Simulation summary

| crystal | space group | case | method | remark | result |
|---|---|---|---|---|---|
| HgSeCl | P-1 | - | r2SCAN+rVV10 | - | monolayer ionization energy 5.35 eV; electron affinity (EA) of a single layer 3.93 eV; geometric thickness of one layer (without vdW radii) 3.31 angstrom; basal spacing of the crystal 5.48 angstrom; minimum interatomic separation between neighbouring layers 3.25 angstrom |
| ordered Mg<sub>0.75</sub>Zn<sub>0.25</sub>Te | P-43m | Zn-site vacancy | r2SCAN+rVV10 with HSE06 band edges | - | ZPL (e⁻ capture at q = -1) 1.48 eV; lattice reorganization energy λ (e⁻ capture, initial q = -1) 0.43 eV; mean phonon energy of the q → q − 1 electron-capture transition with q = -1 24 meV; lower bound on the HR factor for electron capture at charge -1 18.4; classical ΔE<sub>b</sub> for nonradiative electron capture at charge -1 0.63 eV; vertical emission energy for radiative electron capture by the -1 state 1.05 eV |
| ThNF | R-3m | interstitial N | r2SCAN with HSE06 band edges | - | number of unpaired electrons in the 0 charge state 1; number of unpaired electrons in the -1 charge state 0.00; number of unpaired electrons in the -3 charge state 0.00 |
| Er(OH)2Cl(10-1) surface | P21/m, No. 11 | outermost layer O, subsurface H | r2SCAN+rVV10 | - | γ<sub>surf</sub> 0.65 J m-2 |
| (010)-oriented K<sub>2</sub>GeAs<sub>2</sub> surface | Ibam | top layer K, then As, from the bulk band edges | HSE06 | - | conduction band minimum below the vacuum level 1.67 eV |
| Cu2ZnSnS4 | I-42m | interstitial H | r2SCAN with HSE06 band edges | further charges may be stable | E(1+/1-) - E<sub>VBM</sub> 1.06 eV; E<sub>CBM</sub> - E(1+/1-) 0.10 eV |
| TaLi<sub>7</sub>O<sub>6</sub> | R3 | antisite Ta on the Li sublattice, 3a site at x = 0, y = 0, z = 0, growth conditions giving the lowest defect formation energy | r2SCAN with HSE06 band edges | - | E<sub>f</sub>(q = -2, E<sub>F</sub> = E<sub>VBM</sub>) 15.68 eV |
| (001)-oriented perovskite OsSrO<sub>3</sub> surface | Pnma | top layer 2 O, then O | r2SCAN | - | γ<sub>surf</sub> 1.25 J m-2 |
| Mg2VN3 | Cmc21 | Si on V's site | r2SCAN with HSE06 band edges | further charges may be stable | 300 K emission peak width (FWHM) for capture of a CBM electron by the 0 charge state 0.50 eV |
| ordered Ga<sub>0.5</sub>Al<sub>0.5</sub>P | R3m | interstitial H atom, optimal growth conditions for forming the defect | r2SCAN with HSE06 band edges | - | formation energy for E<sub>F</sub> in the middle of the band gap 2.18 eV |
| KSc2F7 | Cmmm | Ba on K's site | r2SCAN with HSE06 band edges | further charges may be stable; Its formation energy is below zero at every Fermi level, so either the crystal takes up this defect in bulk, or a competing phase that would limit it isn't listed | E(1+/0) - E<sub>VBM</sub> 6.70 eV; donor ionization energy (1+/0) 1.64 eV |
| Sr3EuRhO6 | R-3c | (11-20) surface, ending in 2 Sr over 2 O, from the bulk band edges | HSE06 | - | conduction band minimum below the vacuum level 1.40 eV |